gamma-sodium metaaluminate(201) surface by r²SCAN+rVV10 (remark: may be polar) → γ_surf 1.7 J m-2
Cr3Mn2(100) surface (I4/mmm) by r²SCAN+rVV10 → γ_surf 2.2 J m-2